r²SCAN ΔSCF on r²SCAN+rVV10 geometries gives a surface As atom (bonded to 3 Ga, and to Ga of the adsorbate; 0.1 Å below the adsorbate-free surface's top heavy atom) beside intact adsorbed GaMe3 on bare GaAs(110) (coverage 0.74 per nm²) (remark: its lab check passed, but had no case like this; its calibration, in a metal, may not carry over; at best metastable, as a reacted form is lower) an E_B(As 3d5/2) (adsorbate-free surface E_vac = 0, calibrated to one experimental line) of 45.71 eV.